HSE06 on r2SCAN geometries predicts that an O atom (bonded to 2 In and 2 Zn; 3.59 Å from the defect) at an O vacancy holding two H (charge +2; as one H on metal and a hydroxyl; the missing O was bonded to 3 In; nearest metals In at 2.0 Å, In at 2.1 Å, In at 2.3 Å, Zn at 3.1 Å and In at 3.2 Å) in InGaZnO4 (amorphous) (remark: such values missed their lab check; a learned potential made the glass) has a ¹⁷O C_Q of 2.28 MHz.